Computed values

PBEsol predicts that a neutral Cr-on-Fe antisite defect in L21 AlCrFe2 (32-atom cell) has a net spin moment of the cell of 0.012 μB and a largest spin moment on one atom of 0.003 μB.